Calculated properties

monoclinic HfO2, Si at the Hf position paired with Nb at the Hf position, charge -2, spin 1/2, about C1 symmetry, nucleus: O with 1 Si at 1.70 Å and 2 Hf at 2.11 to 2.15 Å, 4.55 Å from the atom with the most spin by HSE06 (remark: may be spin-contaminated) => ¹⁷O isotropic hyperfine coupling constant 29.7 MHz, ¹⁷O dipolar hyperfine coupling T (A∥ = a_iso + 2T) 7.76 MHz, ¹⁷O quadrupolar coupling constant CQ 2.51 MHz, quadrupole asymmetry parameter 0.75, site spin magnetisation (Voronoi-cell integration) -0.043 electrons, atomic s spin population ρs (PAW sphere) -0.003 electrons